Simulation summary

- an As vacancy near the interface of pseudomorphic In0.5Al0.5As on In0.5Ga0.5As(001), 2.2 Å into the In0.5Al0.5As from interface 1, at a site bonded to 2 Al + 2 In: TASK (remark: one site in one model; shallow levels aren't counted) equilibrium charge state with E$_{F}$ = E$_{VBM}$ of In$_{0.5}$Ga$_{0.5}$As 1 e, most stable defect charge when the Fermi energy is at the bottom of the In$_{0.5}$Ga$_{0.5}$As conduction band -1 e
- amorphous SiO$_{2}$ surface model (OH coverage = 4.1 nm⁻²), band of the Si-O stretch of OH bonded to Si (the lower in wavenumber of 2 such; one mode per cell) at the reacting site before the step O-H* + O-Ru(EtCp)* → (O)2Ru* + EtCpH (earlier: Ru(EtCp)(dmpd) binds at O-H and loses dmpd as Hdmpd; dmpd = 2,4-dimethylpentadienyl), 1.5 nm² cell: PBEsol (remark: such values missed their lab check in r2SCAN+rVV10; one small patch, and a learned potential made the glass) harmonic vibrational wavenumber ν̃ 882 cm^-1
- GaAs(100)-(2×2), ending in As dimers with one H each, etch step *AsH + HI(g) → I (on 2 Ga) + *AsH-H (HI splitting its H-I bond), 1.28 nm² cell: ωB97M-V//r²SCAN+rVV10 (remark: not checked against measurements) E$_{a}$ from the adsorbed state 0.83 eV, transition-state energy relative to the separated reactants 0.52 eV, reverse reaction barrier 1.51 eV, effective activation energy E$_{a}$,eff (largest uphill climb from any state to a later one) 0.83 eV
- NiAl (#221), Sc diffusion by exchange with a vacancy, on Al's site, paired with a vacancy of Al: r2SCAN (remark: in the lowest pair an atom of Ni has filled the Al vacancy and left its own site empty) net atomic charge of Sc from Bader analysis, lowest-energy state 1.52 e, μ(Sc) in the lowest-energy state 0 Bohr magnetons, relaxation volume in the lowest-energy state 0.2 Å^3, d$_{min}$(Sc-Ni) in the lowest-energy configuration 2.50 Å, d$_{min}$(Sc-Al) in the lowest-energy configuration 2.86 Å
- SiH3SiH2SiH2 adsorbed on Si-terminated TaSi2(10-12) precovered with 7.9 CH3O per nm², 1.53 nm² cell: rev-vdW-DF2 (remark: the surface itself rearranges; the layer rearranges into a lower form than its reference; the layer has a lower arrangement that the search missed; the search may have missed a lower arrangement of the layer; may include a further rebuilding of the surface) net charge of the adsorbed species by Bader analysis -0.25 e, ΔWF on adsorption 0.53 eV, harmonic ν$_{max}$ of the adsorbate 2141 cm^-1
- Ga vacancy near the interface of a SiO$_{2}$ layer on a GaN(1-100) substrate, 6.2 Å into the GaN from interface 2, at a site bonded to 4 N: r2SCAN (remark: one site in one model; the defect moves or rebonds away from this site; a broken-symmetry spin state; the same calculation in HSE06 missed its lab check) effective correlation energy U_eff at charge state +2 0.05 eV, effective correlation energy U_eff at charge state +1 -0.03 eV
- Si$_{3}$H$_{8}$(ads) → SiH$_{3}$SiHSiH$_{3}$(ads) + H(ads) on Si-terminated tetragonal MoSi$_{2}$(112), C$_{6}$H$_{6}$-precovered at 1.8 nm⁻², 1.65 nm² cell: r²SCAN+rVV10//rev-vdW-DF2 (remark: the same calculation in rev-vdW-DF2 missed its lab check on clean surfaces' barriers; the clean surface's cell may differ in width; it binds differently on the clean surface) E$_{TS}$(covered) − E$_{TS}$(clean), both relative to the gas phase 0.17 eV
- monolayer boron phosphide on a polar monolayer of CuInP2Se6, 2×2 on 1×1 cells, the polar layer strained to fit, the polar layer's dipole towards boron phosphide, which lies on its side with the Cu: HSE06 on r²SCAN+rVV10 geometries (remark: not checked against measurements) valence band offset (boron phosphide's edge minus the polar layer's) 0.469 eV, valence band edge of boron phosphide relative to the vacuum below the polar layer -5.931 eV, conduction band offset (boron phosphide's edge minus the polar layer's) -0.276 eV, conduction band edge of boron phosphide relative to the vacuum below the polar layer -4.629 eV
- HCHO* → CH$_{2}$* + O* on Mo(110) already carrying 6.2 × 10¹⁴ I adatoms/cm², 1.12 nm² cell: rev-vdW-DF2 (remark: not checked against measurements) reaction energy at infinite separation of the adsorbed species -1.74 eV
- amorphous phase of In-Ga-Zn-O with 2:3:1 cation stoichiometry, In atom (neighbours O at 2.08, 2.10, 2.10, 2.20, 2.25 and 2.26 Å; nearest metal Ga at 2.99 Å; 6.74 Å from the defect) at an O vacancy holding one H (charge 0; as H on metal; the missing O was bonded to 1 In, 2 Ga and 1 Zn; nearest metals Ga at 1.8 Å, Ga at 2.2 Å, In at 2.4 Å, Zn at 2.9 Å and Ga at 3.6 Å): LAK on r²SCAN geometries (remark: a learned potential made the glass; it may ionize in a larger cell; this form is never the stable one in HSE06) s-orbital spin population in the atom's PAW sphere 0.005 electrons, on-site p spin magnetisation within the PAW radius 0.001 electrons, local d spin magnetization in the PAW sphere 0.001 electrons
- a-In-Zn-O (cation ratio In:Zn = 1:5), Zn atom (bonded to 4 O; to 5 O without the defect; 3.66 Å from the defect) at an O vacancy (charge +2; the missing O was bonded to 2 In and 2 Zn; nearest metals In at 2.2 Å, Zn at 2.2 Å, In at 2.4 Å, Zn at 2.5 Å and Zn at 3.2 Å): r2SCAN (remark: not checked against measurements; a learned potential made the glass; the structure isn't a minimum in HSE06; without the cell's charged background, about 0.2 eV higher per unit of positive charge; with the core hole its sign may differ) Zn 1s binding energy shift without final-state effects, relative to the Zn average in the defect-free film 0.65 eV, initial-state zinc 1s core-electron binding energy minus that of the same atom without the defect 0.27 eV
- monoclinic Ga$_{2}$O$_{3}$, Li-Sn pair (Li$_{Ga}$–Sn$_{Ga}$), in its lowest form at each charge: DD-r²SCAN (remark: the supercell may bias an open shell's anisotropy; not checked against measurements) biaxial strain coefficient of the formation energy ((001) plane, tensile strain positive) in charge state +1, Fermi energy at the valence-band maximum -174 meV/%, dE_f/dε (uniaxial stress ∥ [100], tensile ε > 0, q = +1, E$_{F}$ = E$_{VBM}$) -83 meV/%